First-principles data

r2SCAN+U and HSE06 predicts that MgSc$_{2}$MoO$_{6}$ (P1, no. 1) (remark: signs depend on the cell's orientation) has a piezoelectric coefficient d$_{21}$ of -0.4 pC/N, a piezoelectric coefficient d$_{22}$ of 1.0 pC/N, a piezoelectric coefficient d$_{23}$ of 0.4 pC/N, a piezoelectric coefficient d$_{24}$ of 0.1 pC/N, a piezoelectric coefficient d$_{25}$ of 0.0 pC/N and a piezoelectric coefficient d$_{26}$ of 2.0 pC/N.
r2SCAN meta-GGA gives La$_{3}$Y$_{13}$O$_{24}$ (P1, no. 1) (remark: signs depend on the cell's orientation) a piezoelectric coefficient d$_{21}$ of -0.1 pC/N, a piezoelectric coefficient d$_{22}$ of 0.5 pC/N, a piezoelectric coefficient d$_{23}$ of 0.0 pC/N, a piezoelectric coefficient d$_{24}$ of -0.5 pC/N, a piezoelectric coefficient d$_{25}$ of -0.3 pC/N and a piezoelectric coefficient d$_{26}$ of 0.0 pC/N.
r2SCAN+rVV10 and r2SCAN predicts that CuZn$_{2}$AlTe$_{4}$ (I-42m, no. 121) (remark: signs depend on the cell's orientation) has a piezoelectric coefficient d$_{14}$ of -0.9 pC/N and a piezoelectric coefficient d$_{36}$ of -1.0 pC/N.
r2SCAN+U and HSE06 predicts that InAlCrF$_{6}$ (C2, no. 5) (remark: signs depend on the cell's orientation) has a piezoelectric coefficient d$_{34}$ of 10.6 pC/N and a piezoelectric coefficient d$_{36}$ of 13.6 pC/N.
r2SCAN+U+rVV10 and HSE06 predicts that InSnVF6 (P1) (remark: signs depend on the cell's orientation) has a piezoelectric coefficient d$_{11}$ of 17.0 pC/N, a piezoelectric coefficient d$_{12}$ of 3.6 pC/N, a piezoelectric coefficient d$_{13}$ of -2.2 pC/N, a piezoelectric coefficient d$_{14}$ of -11.9 pC/N, a piezoelectric coefficient d$_{15}$ of -1.4 pC/N and a piezoelectric coefficient d$_{16}$ of -1.7 pC/N.
r2SCAN meta-GGA gives ordered RuSb$_{0.5}$As$_{1.5}$ (Pm, no. 6) (remark: signs depend on the cell's orientation) a piezoelectric coefficient d$_{11}$ of -0.5 pC/N, a piezoelectric coefficient d$_{12}$ of 0.2 pC/N, a piezoelectric coefficient d$_{13}$ of 0.1 pC/N, a piezoelectric coefficient d$_{15}$ of 0.1 pC/N, a piezoelectric coefficient d$_{24}$ of 0.1 pC/N and a piezoelectric coefficient d$_{26}$ of -1.6 pC/N.
r2SCAN+rVV10 and r2SCAN gives ordered Mg$_{0.5}$Cd$_{0.5}$Se (Cm, no. 8) (remark: signs depend on the cell's orientation) a piezoelectric coefficient d$_{11}$ of -2.6 pC/N, a piezoelectric coefficient d$_{12}$ of 4.4 pC/N, a piezoelectric coefficient d$_{13}$ of -1.5 pC/N, a piezoelectric coefficient d$_{15}$ of -13.3 pC/N, a piezoelectric coefficient d$_{24}$ of 5.3 pC/N and a piezoelectric coefficient d$_{26}$ of 11.3 pC/N.
r2SCAN meta-GGA predicts that ordered CuGa$_{0.5}$Al$_{0.5}$Se$_{2}$ (I-42m, no. 121) (remark: signs depend on the cell's orientation) has a piezoelectric coefficient d$_{14}$ of 0.2 pC/N and a piezoelectric coefficient d$_{36}$ of 0.6 pC/N.